Computed values

amorphous Al₂O₃/monolayer WSe₂ stack, O atom (bonded to 1 H at 0.96 Å and 1 Al at 1.76 Å with an angle of 111°; 2.9 Å from the defect's centre; 0.9 Å into the amorphous Al2O3 from the interface) at an O dangling bond (backed by one Al) (charge -1; 1.7 Å into the amorphous Al2O3 from the interface) in a stack; r2SCAN ΔSCF on HSE06+D3(BJ) geometries (remark: atoms' shifts narrowly missed their lab check; one small model of the interface; includes a wider rearrangement of the stack; a bond of the stack has broken; the defect has rebonded away from its first site); E_B(O 1s, with defect) − E_B(O 1s, same atom without defect) -3.59 eV
Ge(111) capped by a monolayer of Br, one on each topmost Ge, etch step F2(g) → 2 F (together on the site's own Ge), with the surface's Ge-Ge (the named bond) and Ge-Ge (the named bond) parted, which frees GeBr2F2 (the first reaction of F2 near the Ge-Ge back bond of (*Ge)2GeBr2; once the site has reacted with 1 Br2), surface unit cell of 1.25 nm²; RPBE//r2SCAN+rVV10 (remark: not checked against measurements; an adsorbed atom starts beneath the surface; includes the strain of a crowded layer); reaction energy with the separated reactants as the zero of energy -8.65 eV
GaN (gallium mononitride), Al substituting for Ga next to Mn substituting for Ga, charge 0, spin 2, about Cs symmetry, nucleus: Mn with 4 N at 1.95 to 2.02 Å, part of the defect and with the most spin; r2SCAN on HSE06 geometries; net spin within the atom's Voronoi cell 3.724 electrons
attack of HF₂⁻, accompanied by NH₄⁺, that cleaves the Ge–O bond of Ge(OH)₃-OGe(OH)₃ (a molecular model of GeO₂) in water, with 3 extra water molecules treated explicitly, 1 mol L⁻¹ preassembled etchant, via an associative pathway; PBE0-D3(BJ)/SMD//B3LYP-D4 (remark: this method missed its lab check); ΔG(separated reactants → reactant complex) at 25 °C -3.4 kJ/mol
SiH₂Cl₂* → SiHCl₂* + H* on Cl-precovered, Si-terminated NiSi₂(111) (8.7 Cl/nm²), 1.15 nm² surface supercell; optB88-vdW//rev-vdW-DF2 (remark: not checked against measurements; the surface itself rearranges; an adsorbed state may be short-lived); energy of reaction with all species adsorbed separately 0.95 eV
subsurface interstitial P under the N-terminated ε-TaN(10-11) surface, 1.2 P nm⁻², minimum-energy site for 2.15 Å ≤ depth ≤ 4.3 Å; RPBE on rescaled rev-vdW-DF2 geometries (remark: the same calculation in rev-vdW-DF2 missed its lab check on pure metals; a host atom moved far off its site); formation energy of absorbed P from gas-phase PH₃ with 3/2 H₂(g) as by-product (negative means exothermic) 6.72 eV; energy with respect to surface-adsorbed P 8.38 eV
a shorted capacitor of polar (Pca21) Hf0.5Zr0.5O2 (111) between Ru(0001) electrodes, 6 cation planes thick, ordered alloy, hcp Ru strained to fit the film, abrupt single-domain model, polarization counted from cubic fluorite, with Pt in place of the metal of the electrode's first plane at its top interface, polarized away from the top interface; PBEsol on r2SCAN+rVV10 geometries (remark: not checked against measurements); electric field across the film thickness (negative when opposing the polarisation) -1.8 MV/cm
ferroelectric orthorhombic hafnium(IV) oxide, Hf vacancy next to interstitial H, charge -1, C1 symmetry, local vibrational mode: the highest of 3, mainly a stretch of O-H; RPBE at r2SCAN's lattice; ν_harm 3375 1/cm
CH₃C(CH)CH on the Al/Cu-terminated (101) facet of the θ phase of CuAl₂; optB88-vdW//rev-vdW-DF2 (remark: the same calculation in rev-vdW-DF2 missed its lab check; the surface itself rearranges); E_form using CH₄ gas and H₂ gas as references 3.95 eV
melt-quenched amorphous InGaZnO₄ (quench rate 3 K/ps), H atom (of a hydroxyl; nearest O at 1.032 and 1.50 Å; its O has Zn at 1.90 Å (which has 4 O), Zn at 1.95 Å (4 O), Zn at 2.03 Å (5 O)) at interstitial H (charge +1; as a hydroxyl; nearest metals Zn at 2.3 Å, Zn at 2.4 Å, Zn at 2.5 Å, Ga at 2.6 Å and In at 2.9 Å); HSE06 on r2SCAN geometries (remark: such values missed their lab check, which had only other elements; a learned potential made the glass; includes a lasting rearrangement of the glass); ²H quadrupolar coupling constant (C_Q) 0.127 MHz; EFG asymmetry parameter η 0.06
unmodified ruthenium (0001), ordered monolayer of the amine C10H6F17N (R-NH2 → RNH2*, R = 1H,1H,2H,2H-perfluorodecyl), grafting density 2.65 molecules/nm², 1 per simulation cell; r2SCAN+rVV10 on rev-vdW-DF2 geometries (remark: this kind of calculation missed its lab check; such changes were mostly too negative); change in work function after coating (Δφ) -1.32 eV
the gas-phase reaction CH3CH2N(CH3)CH3 → HN(CH3)2 + C2H4; PBE0-D3(BJ) (remark: the same calculation in ωB97M-V missed its lab check on main-group barriers); ΔH‡(298 K), single step 262.5 kJ/mol; Eyring activation entropy at 298 K and 1 bar (single step) -3 J/(mol K)